Within GGA-PBEsol, LaY4Se5 [R-3m] is found to have an atomic volume of 24 Å^3/atom.

Within B3LYP, RaB2PbO6 [R-3] is found to have a calculated maximum gap around the Fermi energy of 3.876 eV and a calculated E_LUMO − E_HOMO of 3.876 eV.